1. (010)-oriented InSb3Se6 surface [#11], 4.1 Å film: HSEsol calculated smallest direct gap 2.043 eV
2. (100)-oriented HfVO4 surface [#12], 6.0 Å film: r2SCAN surface energy 0.68 J/m²
3. (11-20)-oriented Mg2Pd4In3 surface [#164], 4.5 Å film: HSE06 (remark: doubtful: it includes the strain energy of another functional's geometry) surface energy 0.92 J/m²
4. Hf2TaIr [#123]: PBEsol lowest optical phonon at the zone centre (negative if imaginary) 104.3 cm⁻¹
5. (10-10)-oriented Y3PtAl3Ge2 surface [#189], 6.0 Å film: r2SCAN surface energy 1.17 J/m²
6. (001)-oriented LaNiCu2 surface [#2], 12.0 Å film: GAM density of states within about 0.2 eV of the Fermi level 0.733 states/eV per atom
7. (010)-oriented Ir5RhAl6 surface [#65], 12.7 Å film: MS0 work function 5.16 eV
8. ordered Cd0.5Hg0.5Te [#156], Au atom occupying a Hg lattice site (site 2 of 2), 1 in 8: r2SCAN lattice constant a 4.612 Å, lattice constant c 15.17 Å, mean distance from the doped site to its 4 nearest neighbours 2.731 Å, change in volume per atom -1.243 %
9. Cd4STe3 [P-4m2]: HISS calculated widest gap near the Fermi level 1.752 eV, calculated gap between filled and empty levels 1.752 eV
10. Ga14PbAl10N25 [#1]: PBEsol calculated widest gap near the Fermi level 1.685 eV, calculated gap between filled and empty levels 0.000 eV
11. NbMoAlC [P63mc], neutral Al-on-Nb antisite, 32-atom cell: MS-B86bl density of states within about 0.4 eV of the Fermi level 0.423 states/eV per atom
12. (001)-oriented CaMgIn surface [#62], 13.1 Å film: HSE06 density of states within about 0.2 eV of the Fermi level 0.609 states/eV per atom
13. TiVSi4 [#12], neutral Ti monovacancy, 36-atom cell, from the pure elements: HSE06 (remark: doubtful: it includes the strain energy of another functional's geometry) defect formation energy 2.28 eV
14. FeBiO4 [#109], neutral Bi monovacancy, 36-atom cell: BEEF-vdW density of states within about 0.4 eV of the Fermi level 0.240 states/eV per atom, spin polarisation near the Fermi level 29.64 %, net spin moment of the cell 19.01 μB, largest spin moment on one atom 2.892 μB
15. Ru6ZnSi5 [#12], As atom occupying a Si lattice site (site 1 of 3), 1 in 10: PBEsol density of states within about 0.4 eV of the Fermi level 0.307 states/eV per atom
16. SrPdAl3, slab model of the (100) surface, about 13 Å thick: mBEEF work function 3.95 eV
17. (11-20)-oriented YMnC2 surface [#194], 5.0 Å film: PET-OMat-S (machine-learned potential) (remark: doubtful: the cells may differ in a second way, such as a distortion that only some of them made, so their differences needn't come from the stated change) surface energy 1.49 J/m²
18. (110)-oriented Cs4CrTe4 surface [#121], 15.9 Å film: r2SCAN ionization potential 3.74 eV
19. NbSe2I2, neutral Nb monovacancy in a sheet, 30-atom cell, from the pure elements: r2SCAN defect formation energy 4.63 eV
20. ordered In0.5Ga1.5S3 [#1]: PBEsol energy of formation -0.65 eV per atom
21. ordered SnS1.5Se0.25Te0.25 [#8], Ga atom occupying a Sn lattice site (next to 5 S and 1 Te), 1 in 8: HSE06 calculated widest gap near the Fermi level 0.662 eV, calculated gap between filled and empty levels 0.000 eV
22. Fe3SnC [#221], Pb atom occupying a Sn lattice site, 1 in 8: AM05 density of states within about 0.4 eV of the Fermi level 1.143 states/eV per atom, spin polarisation near the Fermi level -35.72 %, net spin moment of the cell 37.3 μB, largest spin moment on one atom 1.665 μB
23. ordered GaP0.875As0.125 [#146]: PBEsol calculated gap between filled and empty levels 0.107 eV
24. NbPd14Au [P4/mmm], neutral Pd vacancy (site 2 of 5), 32-atom cell, from the pure elements: mBEEF (remark: doubtful: it includes the strain energy of another functional's geometry) defect formation energy 1.04 eV
25. Mn2GeI6 [#162]: LDA (remark: not the ground state; doubtful) hole mass (harmonic mean over directions) 0.651 m_e
26. In4GaAs3Sb2 [R3m]: r2SCAN lattice constant a 4.390 Å, lattice constant c 53.97 Å, density 5.517 g/cm³, mean distance to the nearest neighbour 2.654 Å, shortest distance between two atoms 2.624 Å
27. 2H-MoS2: DD-RSH-CAM calculated widest gap near the Fermi level 1.480 eV, calculated gap between filled and empty levels 1.480 eV
28. CaBi, slab model of the (10-10) surface, about 13 Å thick, with Mg for the outermost Ca: PBEsol mean distance to the nearest neighbour 3.108 Å, height between the outermost atoms 8.945 Å, distance from a replaced site to the nearest atom of the rest of the film 2.969 Å
29. (100)-oriented RaPo3 surface [#127], 12.3 Å film: PBEsol surface energy 0.30 J/m²
30. (010)-oriented CaAg2ZnF8 surface [#12], 6.9 Å film: r2SCAN surface energy 0.44 J/m²
31. Hg2SnSiAs4 [I-4], (100) surface, 12.0 Å film: r2SCAN electron affinity 4.31 eV
32. Mo5S6Se4 [Cm], sheet, 2 layers: r2SCAN+D3(BJ) mean distance to the nearest neighbour 2.430 Å, height between the outermost atoms 9.860 Å, mean spacing of the layers 6.341 Å